PBEsol on r2SCAN+rVV10 geometries predicts that a free-standing HfO$_{2}$ slab (parent phase: monoclinic P21/c, orientation: ($\bar{1}$01), cation layers: 8) (each surface carrying 1 added HF per 35 Å²) (remark: not checked against measurements; sensitive to the arrangement of H) has a magnitude of the vacuum-level offset between the two faces of 0.01 eV.